Calculated properties

[HSE06] monoclinic SrCaSnPbTe4 (P2/m, no. 10): average distance between Pb and its 6 nearest neighbours = 3.290 Å
[PBEsol] HgPbGe4Se4Te2 (Cm): average distance between Pb and its 6 nearest neighbours = 3.085 Å, average distance between Hg and its 6 nearest neighbours = 3.008 Å
[r²SCAN] monoclinic Ba2SnPb3Te6 (Cm, no. 8): average distance between Pb and its 6 nearest neighbours = 3.299 Å, average distance between Sn and its 6 nearest neighbours = 3.251 Å
[r²SCAN] Pb5Se5S (C2/m): average distance between Pb and its 6 nearest neighbours = 2.994 Å